| Compound | Space group | Case | Theory | Remark | Result | lab value |
|---|---|---|---|---|---|---|
| rock-salt scandium monoselenide | - | ε_biax = +2% in the (001) plane | MS1 | - | average DOS within approximately ±0.2 eV of the Fermi level 0.628 states/eV per atom; mean magnitude of the group velocity on the Fermi surface 6.469 10⁵ m/s; energy relative to the unstrained structure 8.932 meV atom⁻¹; average in-plane normal stress (+ tensile, − compressive) 3.836 GPa | - |
| Sc4HfCu | P4/mmm, tetragonal | same cell size and shape as Sc4HfAg | r2SCAN meta-GGA | - | basal-plane resistivity due to electron-phonon scattering at 300 K 85.92 μΩ·cm; e-ph resistivity at 300 K (I ∥ c) 282.6 μΩ·cm; electron-phonon coupling constant λ 0.633; electron mean free path at 300 K 1.880 nm | - |
| Ru2GeAl | P4/mmm, tetragonal | same cell size and shape as Ru2GeSn | HSE06 hybrid DFT | - | average DOS within approximately ±0.2 eV of the Fermi level 0.225 states/eV per atom; mean magnitude of the group velocity on the Fermi surface 8.627 10⁵ m/s | - |
| sulphuric acid (H2SO4) | C2/c, monoclinic | - | HSE06+D3(BJ) | without LO-TO splitting | highest-frequency Γ mode without LO–TO splitting 3197 cm⁻¹ | - |
| strontium orthoplumbate (Sr2PbO4) | Cmce, orthorhombic | - | GGA-PBEsol | - | orientationally averaged electronic relative permittivity εr,∞ 4.739; direction-averaged n(0) 2.177 | - |
| CeCuSi | P63/mmc, hexagonal | - | HSE06 hybrid DFT | - | calculated band-gap energy 0.00 eV | - |
| Pb2GeSSe2 | Imm2, orthorhombic | - | SevenNet-l3i5 (machine-learned potential) | - | lowest Γ-point phonon frequency excluding acoustic modes (imaginary reported as negative) -101.9 cm⁻¹ | - |
| CuAgCdSiS2Te2 | C2, monoclinic | - | N12 | - | calculated band-gap energy 0.36 eV | - |
| WCoCuAl | P4mm, tetragonal | - | EAM (force field) | doubtful: it relaxed to a cell whose proportions differ from the given one's by over 8% | Hill shear modulus 43.50 GPa; VRH Young's modulus 119.5 GPa; Poisson's ratio (Hill) 0.373; vL (polycrystal) 4.647 km/s; shear sound speed (polycrystalline) 2.089 km/s; elastic-constant Debye temperature TD 291.9 K | - |
| aluminium antimonide (AlSb) | F-43m, cubic | ε_biax = -0.75% in the (110) plane | GGA-PBEsol | - | calculated smallest direct gap 1.476 eV | AlSb (F-43m): smallest direct gap = 2.22 eV (single crystal, 300 K, p-type, electroreflectance) |
| NbCo2 | Fd-3m, cubic | - | PBEsol+DMFT | - | largest long-lived d-shell local moment in the paramagnetic state 0.240 μ_B; largest unscreened (instantaneous) d-shell local moment 1.752 μ_B; QP mass enhancement 1.390 | - |
| AgIn2SbS2 | I-4m2, tetragonal | - | GGA-PBEsol | - | compression modulus 55 GPa | - |
| La3PAs2 | Immm, orthorhombic | - | rev-vdW-DF2 | - | lowest Γ-point phonon frequency excluding acoustic modes (imaginary reported as negative) 95.37 cm⁻¹ | - |
| Y2Mn4SnSi3 | Amm2, orthorhombic | - | r2SCAN meta-GGA | - | cell volume per atom 17.1 Å³/atom | - |
| 2H-stannic sulfide | P-3m1, trigonal | uniaxially strained by -0.8% along [11-20] | PET-OMat-S+D3(BJ) (machine-learned potential) | - | cell volume per atom 22.5 Å³/atom | - |
| Sc2HgIn | Fm-3m, cubic | - | HISS | - | calculated band-gap energy 0.00 eV | - |